Calculated properties

r2SCAN run on V2CrNiIr2Al2 (space group P-4m2, no. 115) finished: ρλ along the worst axis = 18.6 ×10⁻¹⁶ Ω m², current spin polarization = 35 %